Simulation summary

crystal & symmetry & functional & density of states within about 0.4 eV of the Fermi level [states/eV per atom] \\
\hline
Ba₅Rh₂Au & Fmmm, no. 69 & hybrid DFT (HSE06) & 0.538 \\